Calculated properties

monoclinic KNa$_{2}$Nb$_{2}$O$_{2}$(PO$_{4}$)$_{3}$ (Cc, #9) | r²SCAN | E$_{form}$: -2.58 eV atom⁻¹
ThPtBiH (F-43m) | r2SCAN+rVV10 | E$_{form}$: -0.67 eV atom⁻¹
rhombohedral RhPdPt$_{2}$H (R3m, #160) | r²SCAN | E$_{form}$: 0.01 eV atom⁻¹
orthorhombic HfAlGe (Cmcm, #63) | r²SCAN | E$_{form}$: -0.47 eV atom⁻¹
La2Ir2Si2I (I4/mmm) | r2SCAN+rVV10 | E$_{form}$: -1.17 eV atom⁻¹
orthorhombic NiSiSe (Pca2$_{1}$, #29) | r2SCAN+rVV10 | E$_{form}$: -0.35 eV atom⁻¹
monoclinic HfS$_{3}$ (hafnium trisulfide) (P2$_{1}$/m, #11) | HSE06+D3 | E$_{form}$: -1.41 eV atom⁻¹
Ca3BN4 (P4/mmm) | r²SCAN | E$_{form}$: -1.11 eV atom⁻¹
monoclinic PtSeS (C2/m, #12) | r2SCAN+rVV10 | E$_{form}$: -0.43 eV atom⁻¹
trigonal Ag$_{3}$BrCl$_{2}$ (P$\bar{3}$m1, #164) | r²SCAN | E$_{form}$: -0.58 eV atom⁻¹
beta-strontium cyanamide | optB86b-vdW | E$_{form}$: -0.95 eV atom⁻¹ [measured: SrCN2 (phase not stated): formation enthalpy -72.5 kcal/mol (298 K)]
trigonal WRe$_{4}$N (P3m1, #156) | r²SCAN | E$_{form}$: -0.10 eV atom⁻¹
LuMgPd2 (P4/mmm) | r²SCAN | E$_{form}$: -0.83 eV atom⁻¹
orthorhombic Y$_{2}$HfO$_{5}$ (Cmcm, #63) | HSE06 | E$_{form}$: -3.69 eV atom⁻¹
stibiotantalite (TaSbO$_{4}$) | r²SCAN | E$_{form}$: -2.42 eV atom⁻¹
cubic LaRhSi (P2$_{1}$3, #198) | r²SCAN | E$_{form}$: -1.05 eV atom⁻¹
tetragonal Tl$_{2}$SnSb (P4/nmm, #129) | r²SCAN | E$_{form}$: 0.09 eV atom⁻¹
cubic ZrTiN$_{2}$ (Fd$\bar{3}$m, #227) | r²SCAN | E$_{form}$: -1.89 eV atom⁻¹
tetragonal MgHgCd (I4mm, #107) | r²SCAN | E$_{form}$: -0.12 eV atom⁻¹
L21 ScNi$_{2}$Ga | r²SCAN | E$_{form}$: -0.56 eV atom⁻¹
tetragonal SrHg$_{3}$Bi (I4mm, #107) | r²SCAN | E$_{form}$: -0.38 eV atom⁻¹
BaPb3 (Pm-3m) | PBE | E$_{form}$: -0.37 eV atom⁻¹ [measured: BaPb3 (R-3m): formation enthalpy -42 kcal/mol (298 K)]
K2BaI4 (I-42d) | r2SCAN+rVV10 | E$_{form}$: -1.86 eV atom⁻¹
cubic ScMgPt$_{2}$ (Fm$\bar{3}$m, #225) | PBEsol | E$_{form}$: -1.03 eV atom⁻¹